Calculated properties

Task: estimate the PET-MAD-S 1.6 (machine-learned potential) result for rhombohedral lithium hexafluoroarsenate (No. 148) (-0.8% isotropic strain within the (0001) plane).
Answer: volume 11 Å³/atom

Task: estimate the PBE+D3(BJ) result for rock-salt SnP (Fm-3m) (+3% uniaxial strain along [001]).
Answer: lowest optical phonon at the zone centre (negative if imaginary) -55.56 cm⁻¹